- MnSc$_{2}$O$_{4}$ (space group Fd-3m), (100)-oriented surface, outermost layer a half layer of Mn, subsurface 2 O, from the bulk band edges: r2SCAN+U electron affinity χ 1.61 eV
- Ti2Pt2GaBi (space group I-42d), (001) surface, ending in half a plane of Pt over Ti, from the bulk band edges: r2SCAN electron affinity χ 3.70 eV
- Na3POS3 (space group Cmc21), (110) surface, ending in NaS over NaS and PO, from the bulk band edges: r2SCAN electron affinity χ 2.25 eV
- PbSnS$_{3}$ (space group Pnma), (100)-oriented surface, outermost layer Pb, subsurface S (out of SnS), S, Sn (out of SnS), S, Pb and S, from the bulk band edges: HSE06 electron affinity χ 2.95 eV
- Nb(S$_{2}$)(P$_{2}$S$_{6}$) (space group Cmce), (111)-oriented surface, outermost layer S, subsurface 2 S, from the bulk band edges: r2SCAN+rVV10 electron affinity χ 4.17 eV
- Ba$_{2}$Ag$_{2}$CoO$_{2}$Se$_{2}$ (space group I4/mmm), (001)-oriented surface, outermost layer a half layer of Ag, subsurface Se, from the bulk band edges: r2SCAN electron affinity χ 4.02 eV
- Sr$_{14}$Sn$_{3}$As$_{12}$ (space group R3), (11-20)-oriented surface, outermost layer As, subsurface Sr, from the bulk band edges: HSE06 electron affinity χ 2.43 eV
- elpasolite Rb$_{2}$NaYF$_{6}$ (space group Fm-3m), (110)-oriented surface, outermost layer a half layer of F, subsurface Rb$_{2}$NaYF$_{2}$, from the bulk band edges: HSE06 electron affinity χ 1.01 eV
- LiSbS2 (space group R-3), (13-44) surface, ending in 0.333333 Li (out of LiSbS2) over Li0.666667SbS2 (out of LiSbS2) and LiSbS2, from the bulk band edges: HSE06 electron affinity χ 3.62 eV
- Rb4Mg3H10 (space group Cmce), (110) surface, ending in H over Mg, from the bulk band edges: HSE06 electron affinity χ 0.46 eV
- Sn(SCN)F (space group Pnma), (001) surface, ending in S over SnC, from the bulk band edges: HSE06 electron affinity χ 2.65 eV
- KMo$_{2}$O$_{2}$(PO$_{4}$)(P$_{2}$O$_{7}$) (space group C2/c), (11-1)-oriented surface, outermost layer a half layer of K, subsurface O, from the bulk band edges: HSE06 electron affinity χ 2.87 eV